First-principles data

amorphous Hf48Zr29La23 oxide; r2SCAN with HSE06's shift (remark: a learned potential made the glass); theoretical E_g (Tauc): 5.227 eV; real part of the refractive index at 633 nm: 2.101
non-crystalline 43.9Al₂O₃-43.2HfO₂-12.9ZrO₂ (mol%); r2SCAN with HSE06's shift (remark: a learned potential made the glass); theoretical E_g (Tauc): 5.597 eV; real part of the refractive index at 633 nm: 1.863
amorphous Si52Y19Ti15Al14 oxide; r2SCAN with HSE06's shift (remark: a learned potential made the glass); theoretical E_g (Tauc): 4.502 eV; real part of the refractive index at 633 nm: 1.722
non-crystalline Al₀.₄₄Hf₀.₂₈La₀.₂₂Zr₀.₀₆O₀.₇₈₃N₀.₅₉₁; r2SCAN with HSE06's shift (remark: a learned potential made the glass); theoretical E_g (Tauc): 3.573 eV; real part of the refractive index at 633 nm: 2.186
non-crystalline 35.1Nb₂O₅-32.4GeO₂-32.4TiO₂ (mol%); r2SCAN with HSE06's shift (remark: a learned potential made the glass); theoretical E_g (Tauc): 4.230 eV; real part of the refractive index at 633 nm: 2.092
non-crystalline Zr₀.₈₂La₀.₁₈O₀.₉₁₆N₀.₆₆₃; r2SCAN with HSE06's shift (remark: a learned potential made the glass); theoretical E_g (Tauc): 3.136 eV; real part of the refractive index at 633 nm: 2.503
non-crystalline 73.9Al₂O₃-15.7MgO-10.4HfO₂ (mol%); r2SCAN with HSE06's shift (remark: a learned potential made the glass); theoretical E_g (Tauc): 5.695 eV; real part of the refractive index at 633 nm: 1.709
amorphous Al59Hf41 oxynitride with 26% N; r2SCAN with HSE06's shift (remark: a learned potential made the glass); theoretical E_g (Tauc): 4.141 eV; real part of the refractive index at 633 nm: 2.046
amorphous B58Si32P10 oxide; r2SCAN with HSE06's shift (remark: a learned potential made the glass); theoretical E_g (Tauc): 7.767 eV; real part of the refractive index at 633 nm: 1.482
amorphous Nb53Ta47 oxide; r2SCAN with HSE06's shift (remark: a learned potential made the glass); theoretical E_g (Tauc): 4.167 eV; real part of the refractive index at 633 nm: 2.121
non-crystalline As₂₈Ge₈Se₅₉S₅; r2SCAN with HSE06's shift (remark: a learned potential made the glass; this method failed a lab check: Tauc gap, between like materials); theoretical E_g (Tauc): 1.649 eV
non-crystalline 56.8HfO₂-18.3Nb₂O₅-24.9ZrO₂ (mol%); r2SCAN with HSE06's shift (remark: a learned potential made the glass); theoretical E_g (Tauc): 4.442 eV; real part of the refractive index at 633 nm: 2.143
non-crystalline Ge₃₇Sb₁₄Te₄₉; r2SCAN with HSE06's shift (remark: a learned potential made the glass; this method failed a lab check: Tauc gap, between like materials); theoretical E_g (Tauc): 0.414 eV
non-crystalline 75SiO₂-14TiO₂-11CaO (mol%); r2SCAN with HSE06's shift (remark: a learned potential made the glass); theoretical E_g (Tauc): 5.059 eV; real part of the refractive index at 633 nm: 1.591
amorphous Si37.5Ca3.3O21.3N37.9; r2SCAN with HSE06's shift (remark: a learned potential made the glass); theoretical E_g (Tauc): 4.620 eV; real part of the refractive index at 633 nm: 1.844
amorphous Si84Zr16 oxynitride with 57% N; r2SCAN with HSE06's shift (remark: a learned potential made the glass); theoretical E_g (Tauc): 4.001 eV; real part of the refractive index at 633 nm: 1.940
non-crystalline Hf₀.₅Al₀.₂₄La₀.₁₇Sr₀.₀₉O₁.₂₄N₀.₃₁; r2SCAN with HSE06's shift (remark: a learned potential made the glass); theoretical E_g (Tauc): 3.913 eV; real part of the refractive index at 633 nm: 2.091
non-crystalline Al₀.₇₆Hf₀.₁₇Si₀.₀₇O₁.₄₃₃N₀.₁₂₅; r2SCAN with HSE06's shift (remark: a learned potential made the glass); theoretical E_g (Tauc): 5.368 eV; real part of the refractive index at 633 nm: 1.801
non-crystalline 90Ta₂O₅-10Sc₂O₃ (mol%); r2SCAN with HSE06's shift (remark: a learned potential made the glass); theoretical E_g (Tauc): 4.643 eV; real part of the refractive index at 633 nm: 2.115
non-crystalline Sb₂₂Ge₂₀Se₃₁Te₂₇; r2SCAN with HSE06's shift (remark: a learned potential made the glass; this method failed a lab check: Tauc gap, between like materials); theoretical E_g (Tauc): 0.797 eV
non-crystalline Si₀.₇₉B₀.₂₁O₁.₂₈₆N₀.₄₀₆; r2SCAN with HSE06's shift (remark: a learned potential made the glass); theoretical E_g (Tauc): 5.474 eV; real part of the refractive index at 633 nm: 1.570
non-crystalline 75SiO₂-8.7Al₂O₃-16.3TiO₂ (mol%); r2SCAN with HSE06's shift (remark: a learned potential made the glass); theoretical E_g (Tauc): 4.872 eV; real part of the refractive index at 633 nm: 1.577
non-crystalline 67.4SnO₂-29GeO₂-3.6In₂O₃ (mol%); r2SCAN with HSE06's shift (remark: a learned potential made the glass); theoretical E_g (Tauc): 2.388 eV; real part of the refractive index at 633 nm: 2.025
non-crystalline Ge₃₅Sb₂₄Te₂₉S₁₂; r2SCAN with HSE06's shift (remark: a learned potential made the glass; this method failed a lab check: Tauc gap, between like materials); theoretical E_g (Tauc): 0.586 eV